Simulation summary

Formula & Space group & System & Theory & Result \\
\hline
GaN & P63mc & recoiling Ga atom, wurtzite structure, bonded to 4 N, 192-atom cell at 0 K, kicked along [0.78 0.11 -0.89 -1], 52° from pointing at a bonded neighbour, on a line that passes 1.1 Å from the Ga atom 4.4 Å ahead & r2SCAN molecular dynamics & max. KE of any other atom (E$_{PKA}$ = 29.7 eV) 5.4 eV \\
BN (boron nitride) & F$\bar{4}$3m & knocked-on boron atom, primary knock-on atom with 4 bonds to nitrogen, 0 K simulation cell of 184 atoms, launched roughly 3° off [111] and 3° from head-on toward a bonded neighbor, launch line passing 0.1 Å from the nitrogen atom 1.6 Å ahead & r2SCAN molecular dynamics & max. KE of any other atom (E$_{PKA}$ = 11.9 eV) 5.8 eV; max. KE of any other atom (E$_{PKA}$ = 17.2 eV) 9.6 eV; max. KE of any other atom (E$_{PKA}$ = 24.8 eV) 15.5 eV; max. KE of any other atom (E$_{PKA}$ = 29.7 eV) 19.3 eV; max. KE of any other atom (E$_{PKA}$ = 35.7 eV) 24.4 eV; max. KE of any other atom (E$_{PKA}$ = 39.1 eV) 27.3 eV \\
MgO & Fm-3m & recoiling O atom, bonded to 6 Mg, 184-atom cell at 0 K, kicked along [0.63 1 -0.58], 40° from pointing at a bonded neighbour, on a line that passes 0.9 Å from the Mg atom 3.5 Å ahead & r2SCAN molecular dynamics & max. KE of any other atom (E$_{PKA}$ = 35.7 eV) 14.1 eV; max. KE of any other atom (E$_{PKA}$ = 42.8 eV) 19.1 eV; max. KE of any other atom (E$_{PKA}$ = 51.4 eV) 23.6 eV; max. KE of any other atom (E$_{PKA}$ = 61.6 eV) 27.6 eV; max. KE of any other atom (E$_{PKA}$ = 74 eV) 30.9 eV; max. KE of any other atom (E$_{PKA}$ = 81 eV) 32.3 eV \\